First-principles data

At the r2SCAN+rVV10 level, the band of the O-H stretch of OH bonded to B (one mode per cell) at the reacting site after the step B-O-H* + Hf(NMe2)4 → B-O-Hf(NMe2)3* + HNMe2 (earlier: BCl3 binds at O-H and loses Cl as HCl, then H2O replaces the grafted group's Cl with OH, releasing HCl (twice)) on (101) surface of α-cristobalite SiO₂ with 4.9 Q³ silanols/nm² (cell area 1.6 nm²) (remark: not checked against measurements; the product may have lower forms) shows an IR intensity per cell with the field normal to the surface of 14 km/mol.